Computed values

[DFT-PBEsol] Ta2HfSi6 (C222), (001) surface, 19.9 Å film: average nearest-neighbour interatomic distance = 2.585 Å, z_max − z_min of the slab's atomic positions = 17.86 Å, shortest interatomic distance d_min = 2.548 Å
[DFT-PBE] δ′-niobium(III) nitride(11-20) surface, slab thickness = 8.9 Å: average nearest-neighbour interatomic distance = 2.121 Å, z_max − z_min of the slab's atomic positions = 7.422 Å, shortest interatomic distance d_min = 2.025 Å
[DFT-PBEsol] rhodium monoboride(10-10) surface (P63/mmc), slab thickness = 11.6 Å: average nearest-neighbour interatomic distance = 2.081 Å, z_max − z_min of the slab's atomic positions = 10.51 Å, shortest interatomic distance d_min = 1.952 Å
[DFT-PBE] Ni2GeSi(010) surface (P21/m), slab thickness = 3.4 Å: average nearest-neighbour interatomic distance = 2.256 Å, z_max − z_min of the slab's atomic positions = 3.098 Å, shortest interatomic distance d_min = 2.213 Å
[DFT-PBE] InGaBiI(10-10) surface (P63mc), slab thickness = 8.8 Å: average nearest-neighbour interatomic distance = 2.953 Å, z_max − z_min of the slab's atomic positions = 7.197 Å, shortest interatomic distance d_min = 2.829 Å
[DFT (LDA)] Mo (Im-3m), (110) surface, 4.4 Å film: average nearest-neighbour interatomic distance = 2.525 Å, z_max − z_min of the slab's atomic positions = 1.987 Å, shortest interatomic distance d_min = 2.525 Å
[DFT-PBE] orthorhombic tungsten monophosphide(001) surface, slab thickness = 9.4 Å: average nearest-neighbour interatomic distance = 2.457 Å, z_max − z_min of the slab's atomic positions = 8.483 Å, shortest interatomic distance d_min = 2.428 Å
[DFT-PBE] Mn3Ir(10-10) surface (P63/mmc), slab thickness = 8.9 Å (remark: doubtful): average nearest-neighbour interatomic distance = 2.406 Å, z_max − z_min of the slab's atomic positions = 7.335 Å, shortest interatomic distance d_min = 2.341 Å
[DFT-PBE] Ba2Ge(010) surface (Pnma), slab thickness = 5.5 Å: average nearest-neighbour interatomic distance = 3.290 Å, z_max − z_min of the slab's atomic positions = 3.145 Å, shortest interatomic distance d_min = 3.290 Å
[PBE+D3(BJ)] Sb4SSe2Te3 (Cm), ultrathin sheet, thickness of 2 layers: average nearest-neighbour interatomic distance = 2.893 Å, thickness between the outermost atoms = 16.71 Å, mean interlayer distance = 9.672 Å
[DFT-PBE] LiIn2(0001) surface (P-3m1), slab thickness = 14.4 Å: average nearest-neighbour interatomic distance = 3.046 Å, z_max − z_min of the slab's atomic positions = 12.20 Å, shortest interatomic distance d_min = 3.007 Å
[DFT-r2SCAN] Ca4P2O(100) surface (I4/mmm), slab thickness = 4.5 Å: average nearest-neighbour interatomic distance = 2.534 Å, z_max − z_min of the slab's atomic positions = 2.492 Å, shortest interatomic distance d_min = 2.243 Å